Rh2PdZn3 [P4/mmm], (101) surface, 11.3 Å film by r2SCAN meta-GGA => E$_{vac}$ − E$_{F}$ 4.26 eV
TaW2MoSe8 [Cm], neutral Se-on-W antisite (site 2 of 2), 24-atom cell, from the pure elements by HSE06+D3(BJ) (remark: doubtful: it includes the strain energy of another functional's geometry) => ΔE$_{f}$ 3.72 eV
RhTi$_{3}$Hf$_{2}$ [R-3m], Co incorporated on the Rh sublattice, site fraction 1/4 by HSE06 hybrid DFT => DOS within ~0.4 eV of E$_{F}$ 0.948 states/eV per atom
VHf$_{2}$Te$_{6}$ [P-1], Cr incorporated on the vanadium sublattice, site fraction 1/4 by rVV10 => lattice parameter a 3.917 Å, length of lattice vector b 8.306 Å, c-axis lattice parameter 9.072 Å, average bond length at the dopant site (6 nearest neighbors) 2.788 Å, volume change per atom 0.093 %